DFT results

1. the gas-phase ion-pair formation e⁻ + Ti(NHMe)4 → Ti(NHMe)3⁺ + NHMe⁻ + e⁻: r²SCAN-D4//ωB97X-D3(BJ) (remark: not checked against measurements) E<sub>th</sub> (thermochemical, 0 K) 8.83 eV
2. SiO<sub>2</sub>(101) (α-cristobalite) with 4.9 F nm⁻², etch step (*O)3SiF + F(g) → (*O)2SiF2 + *O• (F• breaking the Si-O back bond, from the Si side), A = 1.63 nm² per surface cell: RPBE//r²SCAN+rVV10 (remark: r2SCAN+rVV10 missed its lab check on barriers; a barrierless path may exist; semilocal DFT tends to lower or remove radicals' barriers) energy barrier from the adsorbed state 0.02 eV, apparent activation barrier relative to the separated reactants -0.17 eV, activation barrier in the reverse direction 0.73 eV, maximum energy climb along the reaction path, from any state to a later one 0.02 eV
3. baddeleyite-type HfO<sub>2</sub>, Ru in an interstitial position, total spin moment of 1 μB in the +1 charge state and 0 μB in the 0 charge state: DD-r²SCAN (remark: such values missed their lab check) emission FWHM at 0 K for electron capture in charge state +1 0.48 eV
4. the reaction HiPr-amd* → iPr-amd* + H* on Ni-terminated δ-Ni2Si(100) (axes b < a < c), HiPr-amd: N,N'-diisopropylacetamidine, iPr-amd: N,N'-diisopropylacetamidinate: harmonic transition-state theory on r²SCAN+rVV10//rev-vdW-DF2 (remark: the same calculation in rev-vdW-DF2 missed its lab check on barriers) lg(k<sub>fwd</sub>/s⁻¹) at 200 °C 3.5, lg(k<sub>fwd</sub>/s⁻¹) at 300 °C 5.2, lg(k<sub>fwd</sub>/s⁻¹) at 400 °C 6.5, log10 of the reverse reaction rate per site in s⁻¹ at unit coverages and 300 °C 4.0, log10 of the reaction probability per gas-surface collision at 300 °C 0.0
5. gas-phase reaction AlH2(dmap) → AlH2(CH3N(CH2)CH3) + CH3CHO, dmap: 1-dimethylamino-2-propoxide: transition-state theory on r²SCAN-D4//PBE0-D3(BJ) with Lindemann falloff (remark: the same calculation in ωB97M-V missed its lab check on main-group rates; the saddle lies below the separated products) log₁₀ of the unimolecular rate constant k<sub>uni</sub> (s⁻¹) at 300 °C in 100 Pa of N<sub>2</sub> -7.0
6. amorphous Ta<sub>2</sub>O<sub>5</sub> with 4.7×10¹⁴ OH/cm², tetrakis(dimethylamido)molybdenum adsorbed, 1.27 nm² periodic slab, gas held at 10 Pa: transition-state theory on rev-vdW-DF2//r²SCAN+rVV10 (remark: not checked against measurements; one patch of a glass that a learned potential made; the slab has a lower form) common logarithm of the fraction of sites occupied by the intact molecule at equilibrium at 250 °C, disregarding reactions -9.3
7. ScSi [Cmcm], interstitial O: PBEsol + defect scattering theory (remark: not checked against measurements) orientationally averaged specific residual resistivity (dilute limit) 26.2 μΩ cm per at.%
8. organosilicate glass (SiCOH) with CH3/Si = 1 (Si<sub>22</sub>C<sub>22</sub>O<sub>33</sub>H<sub>66</sub> model), reaction Si-CH3 + H2 → Si-H + CH4 of one molecule with one Si-CH3 bond, one site picked for a low-lying TS, d(Si–C) = 1.86 Å, attacked Si bound to 2 O + 2 C, leaving C to 3 H + 1 Si, ∠Si–C–X = 110°, 111°, 112°: r²SCAN on r²SCAN+rVV10 geometries (remark: not checked against measurements; the glass is a bond-switching model) relative energy ΔE of the reactant complex (free gas + empty glass = 0) 0.01 eV
9. wurtzite AlN co-doped with B (12.5% of cation sites) and Gd (12.5% of cation sites), no applied stress, one SQS realization with cell contents Al<sub>36</sub>B<sub>6</sub>Gd<sub>6</sub>N<sub>48</sub>, uniformly poled (one domain): r²SCAN+rVV10 clamped-ion piezoelectric constant e33 -0.55 C/m2, internal-strain contribution to the piezoelectric constant e33 2.11 C/m2, C33 (clamped-ion) 440 GPa
10. BN [F-43m, #216], Ga atom occupying a B lattice site, neutral charge state: HSE06 (partly with r²SCAN force constants) + T-matrix and Boltzmann transport (remark: the same calculation in r2SCAN missed its lab check) defect concentration at which κ<sub>latt</sub>(300 K) is 10% below its defect-free value 2.9e+18 cm⁻³, defect concentration at which κ<sub>latt</sub>(300 K) is 50% below its defect-free value 6.1e+19 cm⁻³
11. 2×1-reconstructed Si(100) with both atoms of each dimer terminated by one H apiece, reaction EtOH → OEt* + H* (by O-H scission, opening one of the surface's Si-Si bonds; EtOH = ethanol), 1.18 nm² periodic slab, gas held at 10 Pa: transition-state theory on r²SCAN+rVV10 (remark: this method missed its lab check on sticking probabilities) Arrhenius activation energy of the surface reaction starting from the adsorbed state at 250 °C 1.11 eV, log₁₀ of the Arrhenius prefactor for the surface reaction starting from the adsorbed state, in s⁻¹, at 250 °C 11.6, log10[k(250 °C)/s⁻¹] for the adsorbed precursor state reacting 1.0, base-10 logarithm of the reverse rate coefficient in s⁻¹ at 250 °C -4.6, base-10 logarithm of the reactive sticking coefficient, 250 °C -12.3
12. ZnO (P63mc) with Al on 2.08% of the Zn sites (8.8×10²⁰ cm⁻³), periodic array of neutral dopants, at the undoped r2SCAN lattice, no spin-orbit coupling: HSE06 on r²SCAN geometries (remark: not checked against measurements) electron–dopant scattering potential (rms matrix element × cell volume) for states 0.60 Å⁻¹ apart and 1.05 eV from the band edge 19 eV Å³